Calculated properties

[GGA-PBEsol] TiNb6Ga (Amm2), Zr substituting for Ti, 1 in 4: substitution energy = 0.2 eV
[LDA] intermetallic LaNiAl (P21/c), point defect Sn(Al), site fraction 1/8 (remark: doubtful: it includes the strain energy of another functional's geometry): substitution energy = -0.4 eV
[r²SCAN] strontium telluride (SrTe2) (C2/c): length of lattice vector a = 10.69 Å, lattice parameter b = 5.106 Å, unit-cell parameter c = 9.468 Å, ρ = 5.126 g/cm³, mean nearest-neighbour distance = 3.038 Å, average Te nearest-neighbor distance = 2.852 Å
[LDA] L12 VPd3, point defect Mg(Pd), site fraction 1/24 (remark: doubtful): cell spin magnetic moment = 11.79 μB
[PET-OMAD-S (machine-learned potential)] SrB2C2 (I4/mcm): average volume per atom = 12 Å³ per atom
[r²SCAN] intermetallic Sr2Ca6IrPd (Fm-3m), neutral point defect Pd(i), 30 atoms per supercell: maximum host-atom displacement = 0.077 Å
[r²SCAN] intermetallic LaScAgGa (F-43m), (110) slab, film 12.6 angstroms in thickness: density of states N(E) averaged over approximately E_F ± 0.2 eV = 0.777 states/eV per atom
[r²SCAN] Zn6S4SeTe (Cm), neutral point defect Va(Zn) (site 5 of 6), relative to the pure elements, supercell of 36 atoms: energy of formation = 3.7 eV
[GGA-PBEsol] Ca2Ga3Al, (010) film, about 9 Å thick (on the ordered crystal's own axes): density of states N(E) averaged over approximately E_F ± 0.2 eV = 0.527 states/eV per atom
[vdW-DF-cx] magnesium scandium aluminum oxide (MgScAlO4) (Imma), neutral point defect Sc(Al), 28 atoms per supercell: calculated largest eigenvalue gap in the neighborhood of the Fermi level = 3.982 eV, calculated energy separation between the highest filled and lowest empty states = 3.982 eV
[r²SCAN] MgV2O4 (I41/amd), Al substituting for V, 1 in 8: length of lattice vector a = 5.884 Å, unit-cell parameter c = 8.436 Å, ⟨d_NN⟩ (dopant site, 6-fold coordination) = 1.923 Å
[r²SCAN] Sr6ZnBi2 (P31m), neutral Sr vacancy (4-fold site), 27-atom cell, from the pure elements: energy of formation = 0.5 eV
[r²SCAN] intermetallic RhAuCuZn (F-43m): average volume per atom = 14 Å³ per atom
[PET-OMAD-S (machine-learned potential)] intermetallic V6PtGa (Pm-3), neutral point defect Va(Pt), relative to the pure elements, supercell of 32 atoms: energy of formation = 4.8 eV
[TASK] sodium strontium tantalum oxide (NaSr3TaO6) (R-3c), neutral point defect Va(Na), 44 atoms per supercell: cell spin magnetic moment = 0.999 μB, highest spin moment of any atom = 0.128 μB
[v2-sregTM] titanium zinc telluride (Ti6ZnTe2) (P-62m): density of states N(E) averaged over approximately E_F ± 0.2 eV = 0.758 states/eV per atom
[GGA-PBEsol] ZrRuNiIn (F-43m), (110) surface, 6.7 Å film: workfunction = 4.3 eV
[PET-OMat-S (machine-learned potential)] YPb2SbO6 (C2/m), neutral point defect Va(Sb), relative to the pure elements, supercell of 40 atoms: energy of formation = 10.0 eV
[r²SCAN] ScFe6Ge4 (R-3m), Al substituting for Ge (10-fold site), 1 in 16 (remark: not the ground state): substitution energy = 0.0 eV
[HSE] CuGe3As4 (Pmn21), (010) surface, 13.3 Å film: density of states N(E) averaged over approximately E_F ± 0.2 eV = 0.298 states/eV per atom
[r²SCAN] iridium platinum germanide (IrPtGe4) (I41/amd), (110) slab, film 8.4 angstroms in thickness: mean nearest-neighbour distance = 2.518 Å, slab thickness between the outermost nuclei = 6.503 Å, shortest nearest-neighbor distance = 2.442 Å
[HSE] rubidium strontium antimonide (RbSrSb) (P4/nmm), (100) slab, film 11.2 angstroms in thickness: calculated VBM–CBM gap = 1.3 eV
[GGA-PBEsol] yttrium scandium arsenide (Y2ScAs2) (P4/mbm), neutral point defect Va(Sc), relative to the pure elements, supercell of 30 atoms: energy of formation = 2.0 eV
[DD-PBE0] Zn3Se2Te (P3m1): calculated largest eigenvalue gap in the neighborhood of the Fermi level = 1.387 eV, calculated energy separation between the highest filled and lowest empty states = 1.387 eV
[PET-OMat-S (machine-learned potential)] intermetallic Ta7Mo (P-1), vanadium-on-tantalum substitution (next to 4 Mo and 4 Ta), site fraction 1/28: substitution energy = 0.4 eV
[GGA-PBEsol] Zr4Pt2Pd2AlGa3 (Imm2): average volume per atom = 17 Å³ per atom
[GGA-PBEsol] intermetallic Sc3Co2Ga (P4/mmm): length of lattice vector a = 3.123 Å, unit-cell parameter c = 9.717 Å
[PET-OMat-S (machine-learned potential)] intermetallic HfTiAg2 (Cmm2): average volume per atom = 18 Å³ per atom
[GGA-PBEsol] zirconium aluminum nitride (Zr2AlN) (R-3m), (11-20) slab, film 6.4 angstroms in thickness: workfunction = 3.1 eV
[DD-PBE0] calcium orthostannate (Ca2SnO4) (Imma), point defect In(Sn), site fraction 1/4: calculated largest eigenvalue gap in the neighborhood of the Fermi level = 3.349 eV, calculated energy separation between the highest filled and lowest empty states = 1.210 eV, cell spin magnetic moment = 1 μB, highest spin moment of any atom = 0.322 μB; vs measured: undoped Ca2SnO4 (Pbam): band gap = 5.05 eV
[r²SCAN] Cs2PbSbH (P21/m), (010) slab, film 13.9 angstroms in thickness: ionization potential (IP) = 2.7 eV
[HSE] intermetallic LuAgSn (P31m), point defect Ga(Sn) (next to 3 Ag and 6 Lu), site fraction 1/9: substitution energy = 0.2 eV